formula	symmetry	system	experiment	theory	result
TiNbSi	P3m1, #156	-	-	r2SCAN	Debye temperature Θ$_D$ from the average sound velocity 328.5 K
rock-salt ZrC	-	-	bulk modulus = 206 GPa (298 K)	PBE	bulk modulus K 223 GPa
GaAlSb$_2$	P$\bar{4}$m2, #115	biaxial ε$_∥$ = +1.2%, (001) plane	-	r2SCAN	cell parameter a 4.412 angstrom; c-axis length 6.080 angstrom; theoretical density 4.773 g/cm3; average nearest-neighbor distance 2.678 angstrom; shortest Ga nearest-neighbour distance 2.676 angstrom; longest Ga–X distance (X = first-shell neighbor) 2.676 angstrom
L12 AgPt$_3$	Pm$\bar{3}$m, #221	-	-	WC+SOC	calculated electronic band gap 0.00 eV
NaNbN2	R-3m	-	-	PBEsol	V/N 11.8 A^3/atom
hexagonal HfB$_2$	-	-	-	SCAN	mean density of states in a window of roughly ±0.2 eV centred on E$_F$ 0.095 states/eV per atom
B1 NaBr	-	biaxial ε$_∥$ = -0.5%, (110) plane	-	PET-MAD-S 1.6 (machine-learned potential)	energy relative to the unstrained structure 0.189 meV/atom; average in-plane stress (tensile positive) -0.228 GPa
HfTaC$_2$	P4/nmm, #129	-	-	r2SCAN	bulk modulus K 290 GPa